1. Hg2 Mg2 S1 Se3 (P3m1), (10-10) biaxial strain, ε = -3%: DFT (PBEsol) softest optical mode frequency at q = 0 (negative if unstable) 16.02 cm^-1
2. Ca1 Mg1 S2 (Cmcm): DFT-LDA structural energy difference relative to the R-3m form 82.44 meV/atom
3. Na2 S1 Se3 Sn1 Zr1 (Pm): rSCAN (remark: doubtful: it includes the strain energy of another functional's geometry) mixing enthalpy with respect to P2/m Na₂SnZrSe₄ and P2/m Na₂SnZrS₄ 2.090 meV/atom
4. Fe1 Ni2 S4 (C2/m): HSE06 hybrid DFT (remark: doubtful) calculated energy band gap 0.0 eV
5. ordered Na₂Se₀.₇₅S₀.₂₅ (Pm-3m): PET-OMat-S (machine-learned potential) bulk elastic modulus 22 GPa
6. Cd3 Se1 Te5 Zn3 (P3m1), external pressure of 1.5 GPa: r2SCAN meta-GGA a-axis lattice constant 4.360 Å, c-axis lattice parameter 21.79 Å, D_calc 5.788 g/cm³, average nearest-neighbor distance 2.652 Å
7. hcp Au (P6₃/mmc), +0.5% axial strain in the [11-20] direction: DFT-LDA calculated energy band gap 0.0 eV [experiment: unstrained Au (Fm-3m): band gap = 0 eV (a metal, no gap)]
8. Cl2 F1 Na1 (P4/mmm): HSE06 hybrid DFT calculated smallest valence-to-conduction band gap at the same k-point 3.224 eV